Simulation summary

Compound & Space group & Case & Theory & Calculated E$_g$ [eV] \\
\hline
(001) SrCuInSe$_3$ surface & P2$_1$/m & 17.0 Å thin film & GLLB-SC & 1.2 \\
(001) IrIn$_2$O$_6$ surface & Pnnm & 8.7 Å thin film & optB88-vdW & 0.0 \\
ordered PbSnSeS$_{0.5}$Te$_{0.5}$ & Pmm2 & - & r²SCAN & 0.0 \\
(010) MnCoAlB$_2$ surface & Amm2 & 5.8 Å thin film & HSEsol & 0.0 \\
V$_2$WFe & Fm$\bar{3}$m & - & SG4 & 0.0 \\
CaPd$_3$Al$_2$ & P6/mmm & - & vdW-DF2 & 0.0 \\
(001) Zr$_2$In surface & C2/m & 6.9 Å thin film & GGA-PBEsol & 0.0 \\
V$_4$W & R$\bar{3}$m & - & HSE & 0.0 \\
(0001) Ca$_2$Pd$_6$Si surface & R$\bar{3}$m & 15.1 Å thin film & HISS & 0.0 \\
ZrP$_2$O$_6$F$_2$ & P$\bar{3}$m1 & nanosheet, 2 layers thick & HSEsol & 6.0 \\
ordered W$_{0.5}$Mo$_{0.5}$S$_{1.5}$Te$_{0.5}$ & Pm & - & GW (G₀W₀@PBE) & 1.0 \\
(100) ScBiSe$_3$ surface & P2$_1$/m & 13.0 Å thin film & BEEF-vdW & 0.9 \\
Nb$_3$VCr$_2$Co$_2$ & I4mm & - & r2SCAN+rVV10 & 0.0 \\
SrRuFeGe2 & I-4m2 & - & r²SCAN & 0.0 \\
ordered Ta$_{0.75}$Nb$_{1.25}$N$_3$ & Pm & - & HISS & 0.0 \\
(010) Zn$_2$HfO$_4$ surface & Pbam & 14.4 Å thin film & HSE & 4.5 \\
CeY$_2$In$_3$ & P4/mmm & - & MS-B86bl & 0.0 \\
ScAu$_2$Si & Cmcm & - & r²SCAN & 0.0 \\
TaVB4 & P6/mmm & (11-20) surface, 4.6 Å film & HSE12s & 0.0 \\
(10$\bar{1}$0) ZnSnF$_6$ surface & R$\bar{3}$ & 7.6 Å thin film & sX-LDA & 4.3 \\
AuTlS2 & P4/mbm & (100) surface, 7.4 Å film & HISS+SOC & 1.5 \\
HgIn4P4S & R3m & - & HSE & 1.1 \\
(100) AgCu$_9$ surface & Cmmm & 3.6 Å thin film & HSE & 0.0 \\
K$_2$Li$_2$ThS$_4$ & C2/m & - & HISS & 3.9 \\